Within HSE06, the cubic K$_{2}$PtBr$_{6}$(331) surface (2 Br (out of KBr$_{3}$) termination above KBr (out of KBr$_{3}$) and Pt, from the bulk band edges) is found to have an IP of 7.26 eV.

Within r²SCAN, the Zn$_{4}$P$_{6}$N$_{12}$Te(211) surface (I$\bar{4}$3m, cubic) (half a layer of N termination above 2 P, from the bulk band edges) is found to have an IP of 7.03 eV.

the Sr$_{2}$FeO$_{3}$Br(001) surface (P4/nmm, tetragonal) (Br termination above Sr, from the bulk band edges) was studied in HSE06, where its IP equals 7.24 eV.

Within r²SCAN, the Sr$_{3}$MgGe$_{2}$(121) surface (Ibam, orthorhombic) (Sr termination above Sr and SrMg, from the bulk band edges) is found to have an IP of 2.29 eV.

Within r²SCAN, the ZrAuIn(100) surface (F$\bar{4}$3m, cubic) (half a layer of Au termination above ZrIn, from the bulk band edges) is found to have an IP of 4.64 eV.

Within r²SCAN, the KPO$_{3}$NH$_{3}$(011) surface (P2$_{1}$/c, monoclinic) (O termination above OH, from the bulk band edges) is found to have an IP of 6.16 eV.

Within HSE06, the (010) surface of LiGaCl4 (P21/c) (ending in 2 Cl (out of GaCl3) over GaCl (out of GaCl3), Cl, Li, Li, Cl, GaCl3, GaCl3 and Cl, from the bulk band edges) is found to have an IP of 9.05 eV.

The (110) surface of Mg3CdO4 (Pmn21) (ending in CdO over MgO, from the bulk band edges) was studied in r²SCAN, where its IP equals 6.02 eV.

Within HSE06, the (100) surface of Na2ZnB6O11 (C2/c) (ending in half a plane of ZnO over O, from the bulk band edges) is found to have an IP of 8.07 eV.

the Hf$_{3}$Ni$_{4}$Sb$_{4}$(001) surface (I$\bar{4}$2m, tetragonal) (half a layer of Ni termination above Sb, from the bulk band edges) was studied in HSE06, where its IP equals 4.28 eV.

the AgCuZnSiTe$_{4}$(101) surface (I$\bar{4}$, tetragonal) (half a layer of Zn termination above Te, from the bulk band edges) was studied in HSE06, where its IP equals 5.34 eV.

Within HSE06, the AgScSnS$_{4}$(011) surface (Imma, orthorhombic) (half a layer of Sn termination above Ag, from the bulk band edges) is found to have an IP of 6.10 eV.